| Formula | System | Method | Remark | Ga 2p core-level shift (CLS) from the mean Ga binding energy in the pristine film [eV] |
|---|---|---|---|---|
| InGaZnO4 in the amorphous phase | Ga atom (with a share of the trapped electrons; neighbours O at 1.89, 1.96 and 1.96 Å; nearest metal Ga at 2.51 Å; 1.84 Å from the defect) at an O vacancy (charge 0; the missing O was bonded to 1 In and 2 Ga; nearest metals Ga at 1.6 Å, Ga at 1.8 Å, In at 2.3 Å, Zn at 2.9 Å and Zn at 3.0 Å) | LAK ΔSCF on r²SCAN geometries | not checked against measurements; a learned potential made the glass | -0.25 |